Calculated properties

orthorhombic titanium tantalum germanide (TiTaGe4) (space group F222, orthorhombic) / revPBE / density of states within about 0.2 eV of the Fermi level 0.356 states/eV per atom